Calculated properties

Ta$_2$CSe$_2$ (#166) by HSE06+D3(BJ) -> mean density of states in a window of roughly ±0.2 eV centred on E$_F$ 0.174 states/eV per atom
Ru$_2$Al$_3$ (#164) by AM05 -> mean density of states in a window of roughly ±0.2 eV centred on E$_F$ 0.372 states/eV per atom